Computed values

With OFR2, we obtain for Zr3O2S (space group P63/mmc) a computed electronic band gap of 0.00 eV.

Calculations on GaP (space group Pa-3) (on the lattice of GaAs) with HSE06 yield a computed minimum direct band gap of 0.586 eV. Measurements on unstrained GaP (F-43m) find a smallest direct gap of 2.9 eV (300 K).

With PBEsol, we obtain for LaMn2AlGaB (space group P4mm) a lowest zone-center optical phonon frequency (negative if imaginary) of 130.1 cm-1.

With r²SCAN, we obtain for hexagonal Ga3AlAg6Sr2 (space group P-6m2) an enthalpy of formation of -0.24 eV per atom.

Calculations on orthorhombic PbBr2 (at 6 GPa) with r²SCAN yield a θ_D^el of 165.7 K.

Calculations on orthorhombic PdBaSi2Ge (space group Fmm2) with PBEsol yield a mean density of states in a window of roughly ±0.4 eV centred on E_F of 0.334 states/eV per atom, a frequency of the highest optical mode at Γ in the computed cell of 342.5 cm-1 and a formation energy referenced to the I4mm phases of BaPdSi3 and BaPdGe3 of 6.632 meV per atom.

Calculations on ZnLi2SiS4 (space group Pmn21) with r²SCAN yield a mean atomic volume of 19.3 Å3/atom.

With AM05+SOC, we obtain for Mg2In (space group Pmmn) a mean density of states in a window of roughly ±0.2 eV centred on E_F of 0.369 states/eV per atom.

With PBEsol+DMFT, we obtain for tetragonal Zn2RuLu (space group I4/mmm) a largest lasting magnetic moment of any d shell in the paramagnetic regime of 0.106 μB, a maximum equal-time d-shell moment of 1.402 μB and a quasiparticle mass enhancement factor m*/m_b of 1.107.

Calculations on orthorhombic HfAg2Se3 (space group Imm2) with MS-B86bl yield a directional harmonic mean hole mass ⟨1/m_h*⟩⁻¹ of 0.514 mₑ.

Calculations on tetragonal InTi2HfC (space group P4/mmm) with PBEsol yield an enthalpy of formation of -0.59 eV per atom.

With r²SCAN, we obtain for Sr2TaNbO7 (space group Cm) (-4.5% biaxial strain in the (001) plane, other dimensions held) a lowest zone-center optical phonon frequency (negative if imaginary) of -42.47 cm-1, a relative permittivity ε_r (electronic contribution, averaged over directions) of 3.286 and an isotropically averaged refractive index n(λ → ∞) of 1.813.

Calculations on trigonal SnSiC (space group P-3m1) with SevenNet-0 (machine-learned potential) yield a mean atomic volume of 20.3 Å3/atom.

Calculations on hexagonal Fe5W (space group P-62m) with HSE06 yield an incompressibility of 331 GPa.

With HSE06, we obtain for monoclinic CuCrTe4 (space group P2/m) (in the CrAuTe4 lattice) a computed electronic band gap of 0.00 eV.

With r2SCAN+SOC, we obtain for Pd4Cu (space group I4/mmm) (remark: doubtful) a mean density of states in a window of roughly ±0.2 eV centred on E_F of 1.595 states/eV per atom.